| Compound | System | Functional | Remark | Rh 3d5/2 BE (vs. E_F, one-point calibration to experiment) [eV] | ΔE_B(Rh 3d5/2) relative to the substrate line [eV] |
|---|---|---|---|---|---|
| bare Rh(111) slab | surface Rh atom (bonded to 9 Rh, and to Mg of the adsorbate; level with the adsorbate-free surface's top heavy atom; one of 3 alike) beside reacted MgCp2 (split into C5H5Mg (on Rh) and C5H5 (on Rh)), coverage 1.01 per nm² | PBEsol ΔSCF on r2SCAN+rVV10 geometries | its lab check passed, but had no case like this; other products may be lower | 306.79 | -0.43 |